First-principles data

Crystal; Space group; System; Functional; Remark; Result
(100) V7W2Mo2 surface; C2/m, No. 12; thickness t = 10.8 Å; HSE03; doubtful: it includes the strain energy of another functional's geometry; γ_surf 3.20 J/m2
Ba3Ti2MnO9; P-3m1; -; PBEsol+DMFT; -; "largest paramagnetic-state d-shell local moment at long times 2.967 Bohr magnetons; maximum short-time (τ = 0) d-shell moment 3.174 Bohr magnetons"
Zn2SbNi3O8; R-3m; In substituting for Zn, 1 in 4; PBEsol+DMFT; not the ground state; "largest paramagnetic-state d-shell local moment at long times 1.839 Bohr magnetons; maximum short-time (τ = 0) d-shell moment 1.886 Bohr magnetons"
AuNi5Se8; F-43m; neutral Ni vacancy (4-fold site), 28-atom cell, from the pure elements; r2SCAN meta-GGA; -; defect formation energy 0.56 eV
TaW2S6; Cm; neutral S vacancy (site 4 of 6), 27-atom cell; OFR2; -; DOS near EF (about ±0.4 eV) 0.368 states/eV per atom
Si2CN4; Pc; V substituting for Si, 1 in 8; PBEsol+DMFT; -; "largest paramagnetic-state d-shell local moment at long times 0.996 Bohr magnetons; maximum short-time (τ = 0) d-shell moment 1.652 Bohr magnetons"
In5AlP6; Pmm2, No. 25; Hg_In center (site 2 of 3), 1/10 substitution; r2SCAN meta-GGA; -; "calculated widest band gap in the vicinity of the Fermi level 1.065 eV; calculated E_LUMO − E_HOMO 0.000 eV"
Ti3NbZn8; P3m1; Al substituting for Zn (site 1 of 4), 1 in 24; r2SCAN meta-GGA; -; "lattice parameter a 5.035 Å; unit cell dimension c 8.082 Å; average nearest-neighbor distance at the 6-coordinate dopant site 2.547 Å; change in average atomic volume 0.230 %"
SnGe4SiN8; F-43m, No. 216; neutral O_i center, 28 atoms per supercell; r2SCAN meta-GGA; -; "calculated widest band gap in the vicinity of the Fermi level 1.755 eV; calculated E_LUMO − E_HOMO 1.755 eV"
(110) Ni5As surface; C2/m, No. 12; thickness t = 4.1 Å; DFT-LDA; -; calculated band gap 0.00 eV
RhPt2Cu8; C2/m; -; GGA-PBEsol; -; "DOS near EF (about ±0.4 eV) 0.579 states/eV per atom; GH 60.99 GPa; Young's modulus E in the Hill approximation 166.0 GPa; Poisson's ratio (Voigt–Reuss–Hill average) 0.360; polycrystalline longitudinal elastic wave velocity vl 4.773 km/s; isotropic aggregate VS 2.229 km/s"
Sc6RuTeSe; P-6, No. 174; -; r2SCAN meta-GGA; -; "density 5.040 g/cm³; nearest-neighbor distance averaged over all atoms 2.813 Å; lattice parameter a 7.607 Å; unit cell dimension c 3.796 Å; mean interatomic distance between selenium and its 9 nearest neighbouring atoms 2.941 Å; mean interatomic distance between tellurium and its 9 nearest neighbouring atoms 3.038 Å"
MgTiO3; P-1; (100) surface, 15.1 Å film; r2SCAN meta-GGA; -; ionization potential (IP) 5.80 eV
2H-GaP; -; Ta_Ga center, 1/18 substitution; r2SCAN meta-GGA; -; "lattice parameter a 3.856 Å; unit cell dimension c 6.354 Å; average nearest-neighbor distance at the 4-coordinate dopant site 2.430 Å; change in average atomic volume 1.095 %"
MgBiO3; R-3, No. 148; neutral H_i center, 70-atom supercell, referenced to the pure elements; HSE06 hybrid DFT; doubtful: it includes the strain energy of another functional's geometry; defect formation energy -0.67 eV
RhCoAl2; Fm-3m, No. 225; neutral Rh_Al center, 32 atoms per supercell; HSE06 hybrid DFT; -; DOS near EF (about ±0.4 eV) 0.278 states/eV per atom
(110) ScAgF4 surface; P21/c, No. 14; thickness t = 9.7 Å; AM05; doubtful: it includes the strain energy of another functional's geometry; γ_surf 0.41 J/m2
PbHgZn2Te4; Pmm2, No. 25; neutral v_Zn center, 32-atom supercell, referenced to the pure elements; GGA-PBEsol; -; defect formation energy 1.20 eV
Cu2Sb-type MnAlGe; P4/nmm, No. 129; Sn_Ge center, x_Sn = 12.5%; r2SCAN meta-GGA; -; "DOS near EF (about ±0.4 eV) 0.370 states/eV per atom; electron spin polarization in an energy window around EF 24.72 %; total spin magnetic moment of the cell 19.23 Bohr magnetons; largest single-site spin moment (m_max) 2.765 Bohr magnetons"
V3Ga2N; P4132, No. 213; -; GGA-PBEsol; -; DOS near EF (about ±0.4 eV) 0.633 states/eV per atom
(101) BaAl2Te4 surface; P4/nbm, No. 125; thickness t = 10.5 Å; WC; doubtful: it includes the strain energy of another functional's geometry; γ_surf 0.51 J/m2
(11-20) FeIr2Pd surface; R-3m, No. 166; thickness t = 4.0 Å; r2SCAN meta-GGA; -; calculated band gap 0.00 eV
WC-type RuB; -; W_Ru center, 1/18 substitution; r2SCAN meta-GGA; -; DOS near EF (about ±0.4 eV) 0.319 states/eV per atom
ordered WS1.5Te0.5; C2/m, No. 12; 2D slab, number of layers: 2; r²SCAN-L; -; electron band mass 0.46 m₀